Calculated properties

- rock-salt TiC, uniaxial strain ∥ [001]: +1.5%: DFT (r2SCAN) ρ(300 K) 12.4 μΩ·cm; vs experiment: unstrained TiC (Fm-3m): resistivity 70 μΩ cm (ceramic, 293 K)
- La1 Ru1 (space group Pm-3m): DFT (PBEsol) bulk modulus B0 106 GPa
- ordered In0.75Al0.25Sb0.25As0.75 (space group Pm): hybrid DFT (HSE06) heat of formation -0.36 eV atom⁻¹
- luzonite-type In0.25Ga0.75N: SCAN+rVV10 cell volume per atom 12.3 A^3/atom